DFT results

r²SCAN+rVV10 predicts that Cl/GaN(101̄0) with 8.1 Cl atoms nm⁻² adsorbed on the originally clean surface (0.99 nm² supercell) (remark: a rebuilt layer, which a real surface needn't reach; from a provisional projection) has a mean ICOHP for Cl-Ga pairs where the added Cl binds to 1 Ga of -7.15 eV and a mean BO(Cl–Ga) by ICOBI, added Cl bonded to 1 Ga of 0.91.